crystal; symmetry; system; theory; result
HfN; Fm-3m; randomly placed W atoms on Hf sites, 2.9 per 100 lattice sites, or 6% of the Hf sites; PBEsol; "shortest distance from W to the nearest W 3.28 Å; shortest distance from W to the nearest Hf 2.97 Å; shortest distance from W to the nearest N 2.19 Å; shortest distance from Hf to the nearest Hf 3.08 Å; shortest distance from Hf to the nearest N 2.18 Å; shortest distance from N to the nearest N 3.01 Å"
Al-W compound Al5W; P6322, no. 182; site-exchange disorder, long-range atomic order 0.74, ordered limit 1, random limit 0; PBEsol; "shortest distance from W to the nearest W 2.62 Å; shortest distance from W to the nearest Al 2.62 Å; shortest distance from Al to the nearest Al 2.63 Å"